Computed values

| formula | case | functional | remark | ⁶⁷Zn quadrupole coupling constant (C_Q) [MHz] | quadrupolar asymmetry parameter η_Q |
|---|---|---|---|---|---|
| low-density amorphous InGaZnO4 (5.53 g/cm³) | Zn atom (neighbours O at 1.93, 1.94 and 2.07 Å; H at 1.76 Å; nearest metal In at 2.84 Å; 1.76 Å from the defect) at interstitial H (charge -1; as H on metal; nearest metals Zn at 1.8 Å, In at 1.9 Å, Zn at 2.5 Å, Ga at 2.8 Å and In at 3.1 Å) | HSE06 on r2SCAN geometries | such values missed their lab check; a learned potential made the glass; usually not the lowest form at this charge | -32.3 | 0.47 |